First-principles data

[r²SCAN] cubic Ir (#225), pulled along [100] under a steady isostatic pressure of 8 GPa, otherwise free to deform, stress and strain zeroed after pressurization (remark: past the first instability in r2SCAN): interatomic distance for the most elongated Ir–Ir neighbor pair under 27.5% tensile strain = 3.028 Å, interatomic distance for the most elongated Ir–Ir neighbor pair under 30% tensile strain = 3.062 Å, interatomic distance for the most elongated Ir–Ir neighbor pair under 32.5% tensile strain = 3.097 Å